Calculated properties

one additional C atom incorporated in an amorphous W$_2$C matrix, one supercell, lowest-energy site, neighbors W 2.07, W 2.14, W 2.14, W 2.15, W 2.20, W 2.21 Å, no zero-point energy / r2SCAN (remark: not checked against measurements; a learned potential made the glass) / solution energy at the most stable site (per atom, from diamond) 0.20 eV
one additional Cl atom incorporated in an amorphous W$_{36}$Si$_{14}$N$_{50}$ matrix, in one cell, at the most stable site, with nearby atoms Si 2.12, W 2.53, W 3.14 Å away, without zero-point energy / PBEsol on rescaled r²SCAN geometries (remark: not checked against measurements; a site's energy may be too low, if the glass itself settled; a cell of the glass isn't fully settled; a most stable site has a host atom moved to another place, and a lower one may have been missed; a learned potential made the glass) / solution energy at the most stable site (per atom, from Cl2 gas) -0.90 eV
an extra He atom in amorphous Ti35Al15N50, in one cell, at the most stable site, with nearby atoms Al 2.43, Al 2.53, N 2.63, Ti 2.70, N 2.72, Al 2.73, N 2.75, Ti 3.40 Å away, without zero-point energy / r2SCAN (remark: not checked against measurements; the glass itself settled at a site, which makes this unsure; a most stable site has a host atom moved to another place, and a lower one may have been missed; a learned potential made the glass) / solution energy at the most stable site (per atom, from He gas) 0.42 eV
one additional O atom incorporated in an amorphous Ni$_{60}$Nb$_{40}$ matrix, averaged over structural models, ZPE neglected / PBEsol on rescaled r²SCAN geometries (remark: not checked against measurements; a most stable site has a host atom moved to another place, and a lower one may have been missed; a learned potential made the glass) / solution energy at the most stable site (per atom, from triplet O2 gas) -3.56 eV
an extra C atom in amorphous WN, in one cell, at the most stable site, with nearby atoms W 2.01, W 2.01, W 2.22, W 2.22, W 2.31 Å away, without zero-point energy / r2SCAN (remark: not checked against measurements; a most stable site has a host atom moved to another place, and a lower one may have been missed; a learned potential made the glass) / solution energy at the most stable site (per atom, from diamond) 0.14 eV
an extra He atom in amorphous Ru50Ta50, in one cell, at the most stable site, with nearby atoms Ta 1.96, Ru 2.42, Ru 2.56 Å away, without zero-point energy / PBEsol on rescaled r²SCAN geometries (remark: not checked against measurements; a site's energy may be too low, if the glass itself settled; a learned potential made the glass) / solution energy at the most stable site (per atom, from He gas) 2.85 eV
one additional C atom incorporated in an amorphous Ta$_{50}$N$_{32}$O$_{18}$ matrix, one supercell, lowest-energy site, neighbors Ta 2.18, Ta 2.19, Ta 2.21, Ta 2.27, Ta 2.27, Ta 2.35 Å, no zero-point energy / RPBE on rescaled r²SCAN geometries (remark: not checked against measurements; a cell of the glass isn't fully settled; a most stable site has a host atom moved to another place, and a lower one may have been missed; a learned potential made the glass) / solution energy at the most stable site (per atom, from diamond) -1.12 eV
one additional Ar atom incorporated in an amorphous TaN matrix, in one cell, at the most stable site, with nearby atoms N 2.69, N 2.74, N 2.74, N 2.75, N 2.78, N 2.80, Ta 2.93, Ta 2.94, Ta 2.98, N 3.09, Ta 3.09, Ta 3.10, Ta 3.13, Ta 3.35, Ta 3.36, Ta 3.42 Å away, without zero-point energy / r2SCAN (remark: not checked against measurements; a most stable site has a host atom moved to another place, and a lower one may have been missed; a learned potential made the glass) / solution energy at the most stable site (per atom, from Ar gas) 3.85 eV